Calculations on the (001) face of intermetallic Rh$_{7}$Au$_{5}$Be$_{10}$ (Amm2, no. 38) with RPBE yield an adsorption energy of atomic hydrogen at the GGA-RPBE level of -0.08 eV.
With RPBE, we obtain for the (1 3 1) surface of Sn3NiPr (Cmmm) an adsorption energy of atomic hydrogen at the GGA-RPBE level of -0.12 eV, a ΔE_CH$_{3}$* (RPBE) of 0.86 eV and a RPBE adsorption energy of H relative to that of CH$_{3}$ of -0.98 eV.
With RPBE, we obtain for the (001) face of V$_{24}$Si$_{24}$SbAs$_{22}$Te (Cm, no. 8) an adsorption energy of atomic hydrogen at the GGA-RPBE level of 0.02 eV, a ΔE_OH* (RPBE) of 0.35 eV and a RPBE adsorption energy of H relative to that of OH of -0.33 eV.
With RPBE, we obtain for the (011) surface of Co4SiP3 (Pm) an adsorption energy of atomic hydrogen at the GGA-RPBE level of -0.44 eV.
Calculations on the (110) face of scandium titanium nitride (ScTi$_{2}$N$_{3}$) (I4/mmm, no. 139) (slab: large) with RPBE yield an adsorption energy of atomic hydrogen at the GGA-RPBE level of 0.34 eV.
Calculations on the (112) face of nickel copper germanide (NiCu$_{5}$Ge$_{2}$) (P4/mmm, no. 123) (slab: large) with RPBE yield an adsorption energy of atomic hydrogen at the GGA-RPBE level of -0.31 eV, an adsorption energy of atomic sulfur at the GGA-RPBE level of -0.99 eV and a difference in energy of adsorption (H minus S) at the GGA-RPBE level of 0.68 eV.
Calculations on the (010) face of copper vanadium oxide (Cu$_{2}$V$_{6}$O$_{15}$) (P$\bar{1}$, no. 2) with RPBE (remark: relaxed again to a volume 23% larger than its try's) yield an adsorption energy of atomic hydrogen at the GGA-RPBE level of -0.24 eV, an adsorption energy of atomic sulfur at the GGA-RPBE level of 0.41 eV and a difference in energy of adsorption (H minus S) at the GGA-RPBE level of -0.64 eV.
With RPBE, we obtain for the (010) surface of LaNiGe2 (Cmcm) (slab: large) an adsorption energy of atomic hydrogen at the GGA-RPBE level of -0.21 eV, a ΔE_CO* (RPBE) of -0.44 eV and a RPBE adsorption energy of H relative to that of CO of 0.23 eV.